{"formula": "Cu₄C₂N₃F₃", "sg": "P6̄2m, #189", "xc": "DFT-LDA", "remark": "doubtful", "electronic DOS in a window of about ±0.4 eV centered on the Fermi energy [states/eV per atom]": 0.503}
{"formula": "TaBiC₂", "sg": "P3m1, #156", "xc": "DFT-LDA", "electronic DOS in a window of about ±0.4 eV centered on the Fermi energy [states/eV per atom]": 0.344}
{"formula": "Ga₄Ni", "sg": "I4/mmm, #139", "xc": "r²SCAN", "electronic DOS in a window of about ±0.4 eV centered on the Fermi energy [states/eV per atom]": 0.402}
{"formula": "Al₈MoTi₃", "sg": "Imm2, #44", "case": "under biaxial strain of +3% in the (001) plane", "xc": "r²SCAN", "electronic DOS in a window of about ±0.4 eV centered on the Fermi energy [states/eV per atom]": 0.549, "E(ε) − E(0) [meV per atom]": 18.20, "average in-plane normal stress (+ tensile, − compressive) [GPa]": 5.838}
{"formula": "W2MoN3", "sg": "Imm2", "case": "Imm2 order with 42% unlike pairs", "xc": "DFT-LDA", "electronic DOS in a window of about ±0.4 eV centered on the Fermi energy [states/eV per atom]": 0.531}
{"formula": "Ni₃B (trinickel boride)", "sg": "Pnma, #62", "case": "uniaxially strained by -1.2% along [010]", "xc": "GGA-PBEsol", "electronic DOS in a window of about ±0.4 eV centered on the Fermi energy [states/eV per atom]": 0.886, "E(ε) − E(0) [meV per atom]": 0.961, "uniaxial normal stress (compression negative) [GPa]": -2.771}
{"formula": "Nb₂NaO₅", "sg": "Cmmm, #65", "xc": "GGA-PBEsol", "electronic DOS in a window of about ±0.4 eV centered on the Fermi energy [states/eV per atom]": 0.189, "maximum zone-centre vibrational frequency of the computational cell [cm^-1]": 701.0}
{"formula": "Nb3CS2", "sg": "P-3m1", "case": "at 9 GPa", "xc": "GGA-PBEsol", "electronic DOS in a window of about ±0.4 eV centered on the Fermi energy [states/eV per atom]": 0.666}
{"formula": "TiZr₂HfN₄", "sg": "Cmme, #67", "xc": "DFT-LDA", "electronic DOS in a window of about ±0.4 eV centered on the Fermi energy [states/eV per atom]": 0.351}
{"formula": "VTi₂WO₈", "sg": "Pmmm, #47", "xc": "GGA-PBE", "electronic DOS in a window of about ±0.4 eV centered on the Fermi energy [states/eV per atom]": 0.490, "DOS spin polarization near EF [%]": 54.29}
{"formula": "TaSi5C3Ge3", "sg": "P3m1", "xc": "LDA (VWN)", "electronic DOS in a window of about ±0.4 eV centered on the Fermi energy [states/eV per atom]": 0.317}
{"formula": "Nb₂TiN₃", "sg": "C2/m, #12", "case": "under biaxial strain of -1.2% in the (001) plane", "xc": "r²SCAN+D3(BJ)", "electronic DOS in a window of about ±0.4 eV centered on the Fermi energy [states/eV per atom]": 0.414}
{"formula": "Ta₁₀Ge₃Si₃", "sg": "Fmm2, #42", "case": "+2% strain along [100], no Poisson relaxation", "xc": "r²SCAN", "electronic DOS in a window of about ±0.4 eV centered on the Fermi energy [states/eV per atom]": 0.356, "E(ε) − E(0) [meV per atom]": 7.283, "uniaxial normal stress (compression negative) [GPa]": 7.161}
{"formula": "Pt₅SSe₆Te₃", "sg": "P3m1, #156", "case": "under biaxial strain of +0.5% in the (0001) plane", "xc": "optB88-vdW", "electronic DOS in a window of about ±0.4 eV centered on the Fermi energy [states/eV per atom]": 0.348}
{"formula": "Sn₂CaO₃", "sg": "P4/nmm, #129", "case": "keeping the PbSn₂O₃ lattice", "xc": "DFT-LDA", "electronic DOS in a window of about ±0.4 eV centered on the Fermi energy [states/eV per atom]": 0.168}
{"formula": "AuSb₂GaTe₅", "sg": "P3m1, #156", "xc": "rVV10", "electronic DOS in a window of about ±0.4 eV centered on the Fermi energy [states/eV per atom]": 0.438}
{"formula": "Ti₇HfSi₇Ge", "sg": "Pm, #6", "case": "under biaxial strain of +4.5% in the (001) plane, other dimensions fixed", "xc": "GGA-PBEsol", "electronic DOS in a window of about ±0.4 eV centered on the Fermi energy [states/eV per atom]": 0.467, "E(ε) − E(0) [meV per atom]": 61.32, "average in-plane normal stress (+ tensile, − compressive) [GPa]": 13.22}
{"formula": "AgMn₂Te₄", "sg": "Fd3̄m, #227", "xc": "GGA-PBEsol", "electronic DOS in a window of about ±0.4 eV centered on the Fermi energy [states/eV per atom]": 0.666, "DOS spin polarization near EF [%]": -5.26, "largest atomic spin magnetic moment [μ_B]": 3.213}
{"formula": "Mn2CoNi", "sg": "Pmmm", "case": "+2.25% biaxial strain in the (100) plane, other dimensions held", "xc": "WC", "electronic DOS in a window of about ±0.4 eV centered on the Fermi energy [states/eV per atom]": 1.299, "DOS spin polarization near EF [%]": -19.38, "largest atomic spin magnetic moment [μ_B]": 2.683}
{"formula": "Ti₂WHfO₈", "sg": "C222, #21", "case": "under biaxial strain of +3% in the (001) plane, other dimensions fixed", "xc": "revPBE", "electronic DOS in a window of about ±0.4 eV centered on the Fermi energy [states/eV per atom]": 0.448, "DOS spin polarization near EF [%]": 75.18, "largest atomic spin magnetic moment [μ_B]": 0.714}
{"formula": "Ni₅PtMn₆", "sg": "P2/m, #10", "case": "under biaxial strain of -3.6% in the (010) plane", "xc": "GGA-PBE", "electronic DOS in a window of about ±0.4 eV centered on the Fermi energy [states/eV per atom]": 0.689, "DOS spin polarization near EF [%]": -33.08, "largest atomic spin magnetic moment [μ_B]": 3.604, "E(ε) − E(0) [meV per atom]": 7.772, "average in-plane normal stress (+ tensile, − compressive) [GPa]": -2.069}
{"formula": "Zr2TiMoSe8", "sg": "P2/m", "case": "-4.5% uniaxial strain along [010], other dimensions held", "xc": "PBE+D3(BJ)", "remark": "doubtful: the average over energy may be far from the value at the Fermi level itself, and can even change the other way", "electronic DOS in a window of about ±0.4 eV centered on the Fermi energy [states/eV per atom]": 0.465}
{"formula": "AlV₃C₂", "sg": "P6₃/mmc, #194", "xc": "BLYP", "electronic DOS in a window of about ±0.4 eV centered on the Fermi energy [states/eV per atom]": 0.503}
{"formula": "Ba3Mo2O7", "sg": "I4/mmm", "case": "-1% biaxial strain in the (110) plane", "xc": "vdW-DF-cx", "electronic DOS in a window of about ±0.4 eV centered on the Fermi energy [states/eV per atom]": 0.369, "E(ε) − E(0) [meV per atom]": 2.542, "average in-plane normal stress (+ tensile, − compressive) [GPa]": -2.909}